Simulation summary

compound	functional	energy from the start [eV]
Si: the Si(001) surface with 1 C, 3 O and 2 H added, structure d3628c	PBEsol	-0.70